BaCuBi (P63/mmc), (10-10) surface, ending in Cu (out of CuBi) over Bi (out of CuBi) and 2 Ba | r2SCAN+rVV10 | Cu surface-atom displacement along the outward normal, referenced to the slab center: -0.47 Å